Relaxed structures from a DFT study of P on Au's site at the 1/2⟨110⟩ 60° dislocation in Au (Fm-3m)

They can include metastable forms and reference structures, such as a clean host or a free molecule. Learned potentials proposed many of the starting structures, and made any amorphous part.

The defect in the dipole's cell (Au629P), relaxed in PBEsol with the first 417 atoms held:
630
Lattice="43.9403 0 -0.7218 1.2405 28.2963 0.7132 0 0 8.6613" pbc="T T T"
Au 20.598 1.246 -0.286
Au 22.343 3.484 -0.265
Au 42.462 10.467 -0.264
Au 44.093 12.923 -0.321
Au 34.266 5.583 -0.192
Au 24.117 5.735 -0.234
Au 30.933 7.942 -0.177
Au 25.957 8.037 -0.189
Au 40.888 8.031 -0.162
Au 37.557 10.347 -0.157
Au 39.202 12.779 -0.186
Au 41.219 1.049 -0.068
Au 39.33 5.637 -0.109
Au 35.922 7.942 -0.146
Au 32.637 10.303 -0.128
Au 27.719 10.375 -0.126
Au 42.842 3.41 -0.025
Au 24.541 12.894 -0.036
Au 21.354 15.452 0.074
Au 19.93 20.302 0.224
Au 3.418 10.666 0.269
Au 1.867 8.208 0.388
Au 1.799 15.387 0.369
Au 20.11 27.293 0.397
Au 0.494 5.775 0.713
Au 44.384 24.811 0.692
Au 2.457 1.239 0.805
Au 4.097 3.591 0.917
Au 7.662 1.351 1.085
Au 18.012 1.334 1.193
Au 12.848 1.4 1.218
Au 19.751 3.582 1.217
Au 26.666 5.664 1.198
Au 21.545 5.822 1.233
Au 5.761 5.899 1.224
Au 43.357 8.107 1.224
Au 40.011 10.398 1.245
Au 41.647 12.837 1.196
Au 43.294 15.285 1.17
Au 9.334 3.659 1.262
Au 14.542 3.7 1.284
Au 36.798 5.597 1.295
Au 16.305 5.97 1.303
Au 33.429 7.931 1.283
Au 28.44 7.978 1.257
Au 38.409 7.977 1.301
Au 23.492 8.119 1.263
Au 18.646 8.322 1.307
Au 30.175 10.324 1.317
Au 35.1 10.313 1.308
Au 25.274 10.454 1.323
Au 43.805 1.14 1.448
Au 40.27 3.332 1.357
Au 41.872 5.698 1.374
Au 11.007 5.981 1.366
Au 9.122 8.33 1.445
Au 13.89 8.419 1.369
Au 20.42 10.669 1.357
Au 15.572 10.831 1.417
Au 22.11 13.006 1.426
Au 10.721 10.801 1.496
Au 12.356 13.234 1.533
Au 17.24 13.196 1.471
Au 18.917 15.545 1.533
Au 4.005 22.616 1.545
Au 2.067 27.171 1.468
Au 5.866 10.718 1.619
Au 7.485 13.149 1.627
Au 9.132 15.587 1.625
Au 14.023 15.634 1.564
Au 20.619 17.889 1.6
Au 10.79 18.008 1.618
Au 15.715 18.008 1.606
Au 7.477 20.34 1.625
Au 12.456 20.394 1.639
Au 9.081 22.722 1.625
Au 5.604 24.982 1.56
Au 7.237 27.334 1.633
Au 4.296 8.295 1.67
Au 4.246 15.476 1.737
Au 5.88 17.917 1.686
Au 2.531 20.204 1.712
Au 17.445 20.357 1.665
Au 14.144 22.739 1.703
Au 19.211 22.674 1.725
Au 10.732 25.063 1.705
Au 0.971 10.565 1.813
Au 2.598 13.026 1.765
Au 0.98 17.745 1.847
Au 20.953 24.951 1.775
Au 15.841 25.058 1.786
Au 12.407 27.382 1.825
Au 17.54 27.356 1.858
Au 43.414 27.073 2.108
Au 1.488 3.501 2.22
Au 3.093 5.848 2.314
Au 5.052 1.319 2.366
Au 20.598 1.246 2.601
Au 10.262 1.38 2.627
Au 22.343 3.484 2.622
Au 6.723 3.623 2.591
Au 42.462 10.467 2.623
Au 44.093 12.923 2.566
Au 44.024 20.101 2.555
Au 15.429 1.388 2.66
Au 11.938 3.695 2.737
Au 17.148 3.66 2.698
Au 34.266 5.583 2.695
Au 24.117 5.735 2.653
Au 18.942 5.908 2.709
Au 30.933 7.942 2.711
Au 35.922 7.942 2.741
Au 25.957 8.037 2.698
Au 40.888 8.031 2.725
Au 21.054 8.219 2.725
Au 37.557 10.347 2.73
Au 39.202 12.779 2.701
Au 41.219 1.049 2.819
Au 39.33 5.637 2.779
Au 8.383 5.939 2.796
Au 13.651 5.997 2.784
Au 11.514 8.386 2.846
Au 16.263 8.397 2.781
Au 32.637 10.303 2.759
Au 27.719 10.375 2.761
Au 22.843 10.556 2.78
Au 17.998 10.77 2.828
Au 42.842 3.41 2.863
Au 13.146 10.839 2.897
Au 24.541 12.894 2.851
Au 19.678 13.114 2.891
Au 14.798 13.238 2.943
Au 1.439 22.538 2.922
Au 3.031 24.902 2.941
Au 6.713 8.3 2.967
Au 8.297 10.752 2.992
Au 9.92 13.196 3.019
Au 21.354 15.452 2.961
Au 11.576 15.624 3.033
Au 16.472 15.608 2.99
Au 18.173 17.963 3.049
Au 6.548 22.679 3.028
Au 4.653 27.264 2.984
Au 5.044 13.1 3.134
Au 6.69 15.538 3.118
Au 8.333 17.971 3.086
Au 13.252 18.023 3.052
Au 4.998 20.283 3.091
Au 19.93 20.302 3.111
Au 9.963 20.378 3.069
Au 14.952 20.387 3.098
Au 11.613 22.74 3.112
Au 8.168 25.039 3.072
Au 3.418 10.666 3.156
Au 3.428 17.845 3.199
Au 16.676 22.719 3.165
Au 18.393 25.019 3.232
Au 13.289 25.069 3.204
Au 9.827 27.364 3.191
Au 1.867 8.208 3.275
Au 1.799 15.387 3.256
Au 20.11 27.293 3.284
Au 14.975 27.384 3.3
Au 0.494 5.775 3.6
Au 44.384 24.811 3.579
Au 2.457 1.239 3.692
Au 4.097 3.591 3.804
Au 7.662 1.351 3.972
Au 18.012 1.334 4.08
Au 12.848 1.4 4.105
Au 19.751 3.582 4.104
Au 9.334 3.659 4.149
Au 26.666 5.664 4.085
Au 21.545 5.822 4.12
Au 5.761 5.899 4.111
Au 28.44 7.978 4.144
Au 43.357 8.107 4.111
Au 40.011 10.398 4.132
Au 41.647 12.837 4.083
Au 43.294 15.285 4.057
Au 40.27 3.332 4.244
Au 14.542 3.7 4.171
Au 36.798 5.597 4.182
Au 16.305 5.97 4.191
Au 33.429 7.931 4.17
Au 38.409 7.977 4.188
Au 23.492 8.119 4.15
Au 18.646 8.322 4.194
Au 30.175 10.324 4.204
Au 35.1 10.313 4.195
Au 25.274 10.454 4.21
Au 20.42 10.669 4.245
Au 43.805 1.14 4.335
Au 41.872 5.698 4.261
Au 11.007 5.981 4.253
Au 9.122 8.33 4.332
Au 13.89 8.419 4.257
Au 15.572 10.831 4.304
Au 22.11 13.006 4.313
Au 10.721 10.801 4.383
Au 12.356 13.234 4.42
Au 17.24 13.196 4.358
Au 18.917 15.545 4.42
Au 4.005 22.616 4.433
Au 5.604 24.982 4.447
Au 2.067 27.171 4.355
Au 5.866 10.718 4.506
Au 7.485 13.149 4.514
Au 9.132 15.587 4.512
Au 14.023 15.634 4.451
Au 20.619 17.889 4.487
Au 10.79 18.008 4.505
Au 15.715 18.008 4.493
Au 7.477 20.34 4.512
Au 12.456 20.394 4.526
Au 9.081 22.722 4.512
Au 7.237 27.334 4.52
Au 4.296 8.295 4.557
Au 4.246 15.476 4.624
Au 5.88 17.917 4.573
Au 2.531 20.204 4.599
Au 17.445 20.357 4.552
Au 14.144 22.739 4.59
Au 19.211 22.674 4.612
Au 10.732 25.063 4.592
Au 0.971 10.565 4.7
Au 2.598 13.026 4.652
Au 0.98 17.745 4.734
Au 20.953 24.951 4.662
Au 15.841 25.058 4.673
Au 12.407 27.382 4.712
Au 17.54 27.356 4.746
Au 43.414 27.073 4.996
Au 1.488 3.501 5.107
Au 3.093 5.848 5.201
Au 5.052 1.319 5.253
Au 44.024 20.101 5.442
Au 20.598 1.246 5.488
Au 10.262 1.38 5.514
Au 15.429 1.388 5.547
Au 22.343 3.484 5.51
Au 6.723 3.623 5.478
Au 24.117 5.735 5.54
Au 42.462 10.467 5.51
Au 44.093 12.923 5.453
Au 11.938 3.695 5.624
Au 17.148 3.66 5.586
Au 34.266 5.583 5.582
Au 18.942 5.908 5.596
Au 30.933 7.942 5.598
Au 35.922 7.942 5.628
Au 25.957 8.037 5.586
Au 40.888 8.031 5.612
Au 21.054 8.219 5.612
Au 32.637 10.303 5.647
Au 37.557 10.347 5.617
Au 27.719 10.375 5.648
Au 39.202 12.779 5.588
Au 41.219 1.049 5.706
Au 39.33 5.637 5.666
Au 8.383 5.94 5.683
Au 13.651 5.997 5.671
Au 11.514 8.386 5.733
Au 16.263 8.397 5.668
Au 22.843 10.556 5.667
Au 17.998 10.77 5.715
Au 24.541 12.894 5.738
Au 42.842 3.41 5.75
Au 13.145 10.839 5.784
Au 19.678 13.114 5.778
Au 14.798 13.238 5.83
Au 21.354 15.452 5.848
Au 1.439 22.538 5.809
Au 3.031 24.902 5.828
Au 6.713 8.3 5.855
Au 8.297 10.752 5.879
Au 9.92 13.196 5.906
Au 11.576 15.624 5.92
Au 16.472 15.608 5.877
Au 13.252 18.023 5.939
Au 18.173 17.963 5.936
Au 6.548 22.679 5.916
Au 4.653 27.264 5.871
Au 3.418 10.666 6.043
Au 5.044 13.1 6.021
Au 6.69 15.538 6.005
Au 8.333 17.971 5.973
Au 4.998 20.283 5.978
Au 19.93 20.302 5.998
Au 9.963 20.378 5.956
Au 14.952 20.387 5.985
Au 11.613 22.74 5.999
Au 8.168 25.039 5.959
Au 1.799 15.387 6.143
Au 3.428 17.845 6.086
Au 16.676 22.719 6.052
Au 18.393 25.019 6.119
Au 13.289 25.069 6.091
Au 9.827 27.364 6.078
Au 1.867 8.208 6.162
Au 20.11 27.293 6.171
Au 14.975 27.384 6.187
Au 0.494 5.775 6.487
Au 44.384 24.811 6.466
Au 2.457 1.239 6.579
Au 4.097 3.591 6.692
Au 7.662 1.351 6.859
Au 43.294 15.285 6.944
Au 18.012 1.334 6.968
Au 12.848 1.4 6.992
Au 19.751 3.582 6.991
Au 9.334 3.659 7.037
Au 26.666 5.664 6.973
Au 21.545 5.822 7.007
Au 5.761 5.899 6.998
Au 28.44 7.978 7.031
Au 23.492 8.119 7.038
Au 43.357 8.107 6.999
Au 40.011 10.398 7.019
Au 41.647 12.837 6.971
Au 40.27 3.332 7.131
Au 14.542 3.7 7.058
Au 36.798 5.597 7.069
Au 41.872 5.698 7.149
Au 11.007 5.981 7.14
Au 16.305 5.97 7.078
Au 33.429 7.931 7.057
Au 38.409 7.977 7.075
Au 18.646 8.322 7.081
Au 13.89 8.419 7.144
Au 30.175 10.324 7.091
Au 35.1 10.313 7.083
Au 25.274 10.454 7.098
Au 20.42 10.669 7.131
Au 43.805 1.14 7.223
Au 9.122 8.33 7.219
Au 15.572 10.831 7.191
Au 22.11 13.006 7.2
Au 17.24 13.196 7.245
Au 2.067 27.171 7.242
Au 10.721 10.801 7.27
Au 12.356 13.234 7.307
Au 18.917 15.545 7.307
Au 14.023 15.634 7.338
Au 4.005 22.616 7.32
Au 5.604 24.982 7.334
Au 4.296 8.295 7.444
Au 5.866 10.718 7.393
Au 7.485 13.149 7.402
Au 9.132 15.587 7.399
Au 20.619 17.889 7.374
Au 10.79 18.008 7.392
Au 15.715 18.008 7.38
Au 7.477 20.34 7.399
Au 12.456 20.394 7.413
Au 17.445 20.357 7.439
Au 9.081 22.722 7.399
Au 7.237 27.334 7.407
Au 2.598 13.026 7.539
Au 4.246 15.476 7.511
Au 5.88 17.917 7.461
Au 2.531 20.204 7.486
Au 14.144 22.739 7.477
Au 19.211 22.674 7.499
Au 20.953 24.951 7.549
Au 10.732 25.063 7.479
Au 0.971 10.565 7.586
Au 0.98 17.745 7.621
Au 15.841 25.058 7.56
Au 12.407 27.382 7.599
Au 17.54 27.356 7.633
Au 43.414 27.073 7.883
Au 1.488 3.502 7.994
Au 5.052 1.319 8.14
Au 3.093 5.848 8.088
Au 44.024 20.101 8.33
Au 10.262 1.38 8.401
Au 15.429 1.388 8.434
Au 6.723 3.623 8.365
Au 11.938 3.695 8.511
Au 17.148 3.66 8.472
Au 18.942 5.908 8.483
Au 21.054 8.219 8.499
Au 8.383 5.939 8.569
Au 13.651 5.997 8.558
Au 11.514 8.386 8.62
Au 16.263 8.397 8.555
Au 22.843 10.556 8.554
Au 17.998 10.77 8.602
Au 6.713 8.3 8.741
Au 13.146 10.839 8.671
Au 19.678 13.114 8.665
Au 14.798 13.238 8.717
Au 1.439 22.538 8.695
Au 3.031 24.902 8.715
Au 8.297 10.752 8.766
Au 9.92 13.196 8.793
Au 11.576 15.624 8.807
Au 16.472 15.608 8.764
Au 13.252 18.023 8.826
Au 18.173 17.963 8.823
Au 9.963 20.378 8.843
Au 6.548 22.679 8.802
Au 8.168 25.039 8.846
Au 4.653 27.264 8.757
Au 5.044 13.1 8.908
Au 6.69 15.538 8.892
Au 8.333 17.971 8.86
Au 4.998 20.283 8.865
Au 14.952 20.387 8.872
Au 11.613 22.74 8.886
Au 16.676 22.719 8.939
Au 3.428 17.845 8.973
Au 18.393 25.019 9.006
Au 13.289 25.069 8.977
Au 9.827 27.364 8.965
Au 14.975 27.384 9.074
Au 30.896 0.929 -0.363
Au 36.031 0.953 -0.274
Au 25.766 1.051 -0.344
Au 27.487 3.316 -0.299
Au 32.584 3.251 -0.279
Au 37.701 3.28 -0.155
Au 29.205 5.612 -0.24
Au 40.848 15.212 -0.202
Au 42.473 17.645 -0.221
Au 29.423 12.731 -0.064
Au 34.314 12.699 -0.105
Au 35.972 15.116 -0.09
Au 37.598 17.562 -0.067
Au 31.097 15.107 -0.014
Au 26.219 15.228 0.035
Au 32.748 17.512 0.031
Au 39.19 20.011 -0.042
Au 27.901 17.569 0.098
Au 23.055 17.788 0.143
Au 29.631 19.939 0.141
Au 34.406 19.903 0.059
Au 37.534 22.381 0.118
Au 24.841 20.122 0.2
Au 26.871 22.428 0.214
Au 33.955 24.595 0.187
Au 28.689 24.666 0.242
Au 21.751 22.603 0.272
Au 39.167 24.705 0.328
Au 23.519 24.864 0.307
Au 30.438 26.92 0.296
Au 35.594 26.926 0.294
Au 25.268 27.105 0.334
Au 40.822 27.008 0.546
Au 42.777 22.47 0.575
P 32.503 22.564 0.658
Au 33.456 0.93 1.097
Au 28.337 0.973 1.084
Au 23.185 1.148 1.123
Au 30.038 3.268 1.146
Au 35.138 3.256 1.213
Au 24.924 3.391 1.157
Au 31.736 5.586 1.221
Au 38.635 0.992 1.283
Au 36.759 12.73 1.305
Au 38.407 15.165 1.302
Au 40.028 17.595 1.311
Au 41.601 20.021 1.267
Au 31.868 12.7 1.361
Au 26.979 12.797 1.393
Au 33.533 15.101 1.394
Au 35.178 17.508 1.431
Au 28.66 15.149 1.455
Au 23.787 15.341 1.499
Au 30.335 17.534 1.508
Au 32.016 20.04 1.514
Au 36.785 19.981 1.477
Au 34.931 22.324 1.541
Au 25.481 17.677 1.567
Au 27.256 20.024 1.623
Au 29.432 22.349 1.643
Au 22.397 20.219 1.66
Au 40.125 22.418 1.692
Au 24.302 22.519 1.695
Au 31.268 24.591 1.696
Au 36.573 24.674 1.666
Au 26.099 24.767 1.717
Au 33.009 26.893 1.718
Au 27.854 27.006 1.752
Au 38.219 26.98 1.837
Au 22.686 27.205 1.811
Au 41.774 24.732 1.984
Au 30.897 0.931 2.52
Au 25.768 1.05 2.543
Au 36.04 0.957 2.614
Au 27.489 3.316 2.589
Au 32.586 3.25 2.608
Au 29.205 5.612 2.649
Au 37.702 3.281 2.733
Au 40.848 15.213 2.686
Au 42.474 17.645 2.665
Au 29.424 12.732 2.822
Au 34.314 12.699 2.78
Au 35.972 15.12 2.798
Au 37.6 17.562 2.822
Au 39.187 20.014 2.848
Au 31.097 15.11 2.868
Au 26.219 15.23 2.921
Au 32.746 17.526 2.903
Au 27.904 17.571 2.983
Au 23.055 17.787 3.031
Au 29.656 19.938 3.029
Au 34.378 19.931 2.953
Au 37.502 22.376 3.005
Au 24.841 20.122 3.088
Au 26.867 22.433 3.12
Au 32.184 22.357 3.141
Au 33.959 24.637 3.106
Au 28.684 24.679 3.147
Au 21.748 22.604 3.158
Au 39.158 24.7 3.218
Au 23.519 24.865 3.194
Au 30.435 26.93 3.181
Au 35.613 26.941 3.184
Au 25.27 27.105 3.22
Au 40.818 27.005 3.434
Au 42.776 22.47 3.462
Au 33.461 0.933 3.987
Au 28.339 0.969 3.974
Au 23.185 1.148 4.009
Au 30.039 3.264 4.034
Au 24.924 3.391 4.043
Au 35.139 3.258 4.101
Au 31.735 5.585 4.108
Au 38.629 0.987 4.171
Au 31.869 12.7 4.247
Au 36.759 12.729 4.191
Au 38.407 15.166 4.19
Au 40.029 17.595 4.198
Au 41.601 20.019 4.153
Au 26.978 12.795 4.279
Au 28.655 15.142 4.342
Au 33.534 15.096 4.273
Au 35.171 17.523 4.315
Au 23.786 15.34 4.386
Au 30.327 17.504 4.396
Au 36.769 19.986 4.363
Au 34.89 22.332 4.438
Au 25.481 17.674 4.453
Au 32.014 19.9 4.457
Au 27.261 20.018 4.504
Au 22.397 20.219 4.547
Au 29.512 22.364 4.531
Au 40.122 22.417 4.571
Au 24.298 22.52 4.581
Au 31.294 24.638 4.611
Au 36.546 24.658 4.553
Au 26.1 24.772 4.609
Au 33.016 26.914 4.61
Au 27.855 27.01 4.645
Au 38.203 26.97 4.725
Au 22.686 27.206 4.697
Au 41.776 24.731 4.871
Au 30.898 0.926 5.412
Au 25.766 1.052 5.43
Au 36.033 0.952 5.502
Au 32.584 3.25 5.495
Au 27.488 3.315 5.475
Au 29.205 5.612 5.535
Au 37.701 3.279 5.62
Au 40.848 15.212 5.573
Au 42.474 17.645 5.552
Au 29.422 12.727 5.709
Au 34.314 12.7 5.668
Au 35.97 15.119 5.68
Au 37.597 17.563 5.707
Au 39.185 20.011 5.729
Au 31.095 15.095 5.758
Au 26.22 15.229 5.809
Au 32.753 17.478 5.801
Au 27.904 17.571 5.871
Au 23.055 17.787 5.918
Au 29.644 19.941 5.922
Au 34.377 19.933 5.857
Au 37.532 22.38 5.892
Au 24.84 20.123 5.972
Au 32.196 22.324 5.978
Au 26.879 22.433 5.992
Au 21.752 22.603 6.047
Au 33.92 24.602 5.97
Au 28.699 24.675 6.033
Au 39.161 24.702 6.102
Au 23.517 24.865 6.081
Au 30.438 26.926 6.09
Au 35.595 26.927 6.074
Au 25.267 27.108 6.108
Au 42.776 22.469 6.347
Au 40.817 27.006 6.319
Au 33.453 0.929 6.874
Au 28.337 0.97 6.861
Au 23.184 1.148 6.897
Au 30.038 3.266 6.919
Au 24.923 3.392 6.931
Au 35.136 3.256 6.987
Au 31.735 5.586 6.995
Au 41.6 20.018 7.039
Au 38.63 0.989 7.058
Au 31.868 12.696 7.136
Au 36.758 12.731 7.078
Au 38.406 15.166 7.076
Au 40.028 17.594 7.084
Au 26.979 12.795 7.167
Au 28.655 15.143 7.229
Au 33.533 15.09 7.171
Au 35.177 17.503 7.199
Au 36.785 19.986 7.247
Au 23.787 15.34 7.273
Au 30.328 17.51 7.284
Au 25.481 17.676 7.34
Au 32.008 19.943 7.347
Au 34.92 22.322 7.294
Au 27.251 20.022 7.388
Au 22.398 20.219 7.434
Au 29.518 22.353 7.409
Au 36.558 24.661 7.434
Au 40.136 22.418 7.464
Au 24.305 22.519 7.469
Au 31.326 24.538 7.499
Au 26.097 24.769 7.49
Au 33.007 26.89 7.499
Au 27.852 27.008 7.53
Au 38.207 26.975 7.611
Au 22.685 27.205 7.585
Au 41.777 24.733 7.757
